First-principles data

Crystal  Symmetry  Method  Remark  Result
ScInSe$_{2}$O$_{6}$F$_{2}$  Pm, no. 6  r²SCAN  -  hole mass (harmonic mean over directions) 1.848 m_e
HgAlGaSe2  C2/m  r²SCAN  -  hole mass (harmonic mean over directions) 0.522 m_e; shear modulus (Hill average) 10.48 GPa; Young's modulus (Hill average) 26.69 GPa; highest zone-centre vibration of the computed cell 398.7 cm⁻¹; energy of mixing from HgGa2Se2 and HgAl2Se2 in the C2/m structure -16.78 meV/atom; Poisson's ratio (Hill average) 0.273
MgScIrGe  F-43m, no. 216  LDA  -  hole mass (harmonic mean over directions) 0.443 m_e
KNa$_{2}$CaH$_{5}$  Immm, no. 71  TASK  doubtful  hole mass (harmonic mean over directions) 1.743 m_e
Li3TaS4  P-43m  PBEsol  -  hole mass (harmonic mean over directions) 1.970 m_e; shear modulus (Hill average) 6.57 GPa; Young's modulus (Hill average) 16.56 GPa; elastic constant C11 31.81 GPa; elastic constant C12 1.38 GPa
Rb$_{3}$KI$_{4}$  Cmmm, no. 65  TASK  -  hole mass (harmonic mean over directions) 1.583 m_e
Sc$_{4}$Te$_{5}$Se  C2, no. 5  r²SCAN  -  hole mass (harmonic mean over directions) 0.221 m_e; energy of mixing from Sc2Se3 and Sc2Te3 in the R-3c structure 14.07 meV/atom
Fr2Rb4I5Br  C2/m  PBEsol  doubtful  hole mass (harmonic mean over directions) 1.223 m_e
Cd$_{2}$SiGeN$_{4}$  I-4, no. 82  r²SCAN  -  hole mass (harmonic mean over directions) 1.092 m_e; highest zone-centre vibration of the computed cell 857.3 cm⁻¹; energy of mixing from CdGeN2 and CdSiN2 in the I-42d structure 3.836 meV/atom
CsAuS$_{3}$  C2/c, no. 15  PBEsol  doubtful  hole mass (harmonic mean over directions) 1.053 m_e
Rb2SBr6  Fm-3m  PBEsol+D3  doubtful  hole mass (harmonic mean over directions) 0.870 m_e
CaPbTe$_{2}$  P4/mmm, no. 123  r²SCAN  -  hole mass (harmonic mean over directions) 0.143 m_e